bulk GaAs (F-43m) in which 1.56% of the gallium sites are occupied by calcium (impurity density 3.4×10²⁰ cm⁻³), neutral dopants in a periodic supercell, undoped r2SCAN lattice parameters, without SOC / r²SCAN (remark: the same calculation in HSE06 missed its lab check) / calculated Eg(doped) − Eg(undoped), taken between host-like band edges: -0.014 eV
gas-phase oxidative addition NbHCp2 + H2O → NbH2Cp2(OH) / transition-state theory with Eckart tunneling on PW6B95-D3(BJ)//ωB97X-D3(BJ) (remark: the same calculation in ωB97M-V missed its lab check on rates; needs a change of spin, so may be far slower; may be far slower at low pressure) / singlet-channel log₁₀[k∞(100 °C)/(cm³ molecule⁻¹ s⁻¹)]: -17.4 / singlet-channel log₁₀[k∞(200 °C)/(cm³ molecule⁻¹ s⁻¹)]: -16.8 / singlet-channel log₁₀[k∞(300 °C)/(cm³ molecule⁻¹ s⁻¹)]: -16.3 / singlet-channel log₁₀[k∞(400 °C)/(cm³ molecule⁻¹ s⁻¹)]: -15.9